| Compound | Symmetry | System | Method | Remark | Result |
|---|---|---|---|---|---|
| thortveitite-type scandium pyrogermanate | - | Ne interstitial | r2SCAN | - | single-atom neon binding energy in the host -1.18 eV; relaxation volume Ω$_{rel}$ of an interstitial neon atom 3.8 Å³; net spin moment change of the simulation cell after inserting one neon atom 0.00 μB |
| ordered NiGe$_{0.125}$Si$_{0.875}$ | No. 2 | Ne interstitial | r2SCAN | with the framework broken | single-atom neon binding energy in the host -5.53 eV |
| ζ-Fe2N-type ditungsten carbide | - | Ne interstitial | r2SCAN | - | single-atom neon binding energy in the host -7.29 eV; relaxation volume Ω$_{rel}$ of an interstitial neon atom 11.1 Å³; net spin moment change of the simulation cell after inserting one neon atom 0.00 μB |
| Pd8Cu2In | C2/m | interstitial Ne | r2SCAN | - | single-atom neon binding energy in the host -4.77 eV; relaxation volume Ω$_{rel}$ of an interstitial neon atom 20.7 Å³; net spin moment change of the simulation cell after inserting one neon atom 0.00 μB |
| wadsleyite (magnesium orthosilicate) | No. 74 | Ne interstitial | r2SCAN | - | single-atom neon binding energy in the host -3.97 eV; relaxation volume Ω$_{rel}$ of an interstitial neon atom 11.9 Å³; net spin moment change of the simulation cell after inserting one neon atom 0.00 μB |
| polar orthorhombic hafnia | No. 29 | Ne interstitial | r2SCAN | - | single-atom neon binding energy in the host -3.47 eV; relaxation volume Ω$_{rel}$ of an interstitial neon atom 8.3 Å³; net spin moment change of the simulation cell after inserting one neon atom 0.00 μB |
| Y$_{4}$CoGa$_{12}$ | No. 229 | Ne interstitial | r2SCAN | with one Ga atom pushed out of its site, with the framework broken | single-atom neon binding energy in the host -3.66 eV |
| Nb$_{2}$Be$_{3}$Si | No. 69 | Ne interstitial | r2SCAN | - | single-atom neon binding energy in the host -6.54 eV; relaxation volume Ω$_{rel}$ of an interstitial neon atom 14.9 Å³; net spin moment change of the simulation cell after inserting one neon atom 0.00 μB |
| Ba2Zn2P3 | C2/m | interstitial Ne | r2SCAN+rVV10 | - | single-atom neon binding energy in the host -0.83 eV; relaxation volume Ω$_{rel}$ of an interstitial neon atom 12.1 Å³; net spin moment change of the simulation cell after inserting one neon atom 0.00 μB |
| MnFe$_{7}$ | No. 139 | Ne interstitial | r2SCAN | - | single-atom neon binding energy in the host -6.66 eV; relaxation volume Ω$_{rel}$ of an interstitial neon atom 22.5 Å³; net spin moment change of the simulation cell after inserting one neon atom 1.94 μB |
| ordered Hg$_{0.25}$Zn$_{0.75}$O | No. 31 | Ne interstitial | r2SCAN | - | single-atom neon binding energy in the host -1.97 eV; relaxation volume Ω$_{rel}$ of an interstitial neon atom 7.2 Å³; net spin moment change of the simulation cell after inserting one neon atom 0.00 μB |
| ordered Zr$_{0.5}$Ti$_{0.5}$N | No. 166 | Ne interstitial | r2SCAN | - | single-atom neon binding energy in the host -7.65 eV; relaxation volume Ω$_{rel}$ of an interstitial neon atom 17.1 Å³; net spin moment change of the simulation cell after inserting one neon atom 0.00 μB |